{"formula": "α-cristobalite SiO2(101) with 4.9 single silanols per nm²", "case": "O atom (in a molecule with no bond to the surface; bonded to C and Ni; one of 4 alike) of intact adsorbed Ni(acac)2, coverage 0.61 per nm²", "xc": "r2SCAN+rVV10", "d_O-C [Å]": 1.27, "d_O-Ni [Å]": 1.82, "height above the topmost non-hydrogen atom of the adsorbate-free surface [Å]": 1.7}
{"formula": "hydroxylated α-Al₂O₃(0001) surface with 15.3 bridging OH groups per nm²", "case": "O atom (in a molecule with no bond to the surface; bonded to C; accepting 2 H bonds from O) of intact adsorbed butanal, adsorption density 0.73 nm⁻²", "xc": "r2SCAN+rVV10", "d_O-C [Å]": 1.22, "shortest HB length rHB (H to acceptor, accepted from O–H) [Å]": 2.00, "height above the topmost non-hydrogen atom of the adsorbate-free surface [Å]": 2.5}